Dy2TeSe2 (Pnma, no. 62) by r2SCAN+rVV10 => volume 26 A^3/atom
AgZn2AlS4 (I-42m) by DFT (r2SCAN) => volume 20 A^3/atom
Ni7Pt (Fm-3m, no. 225) by DFT (r2SCAN) => volume 11 A^3/atom
CoRh2O4 (Fd-3m, no. 227) by DFT (r2SCAN) => volume 11 A^3/atom